DFT results

alpha-Li2IrO3 (space group C2/m) was studied in DFT (r2SCAN), where its cohesion energy equals 4.67 eV/atom.